Simulation summary

## otherwise bare AlN(0001) with a 2x2 array of Al adatoms, reaction Si2H6(g) → SiH3* + SiH3* (dissociative adsorption; SiH3 goes to the Al adatom and SiH3 to the Al rest atom) at an adatom and the nearest rest atom (bare Al and bare Al), computational cell spanning 1.00 nm^2
r2SCAN+rVV10 results
remark: the saddle may be that of another motion
Si-Al distance at the transition state (a bond that the reaction forms, shorter of two): 2.76 Å
Si-Al distance at the transition state (a bond that the reaction forms, longer of two): 3.24 Å
Si-Si distance at the transition state (a bond that the reaction breaks): 2.34 Å